Calculated properties

| compound | symmetry | functional | calculated direct gap E_g^dir [eV] | quasiparticle weight at the valence band maximum | QP weight at the CBM |
|---|---|---|---|---|---|
| Na3Sc(BO3)2 | P2_1/c | GW (G0W0@r2SCAN) | 6.88 | 0.78 | 0.85 |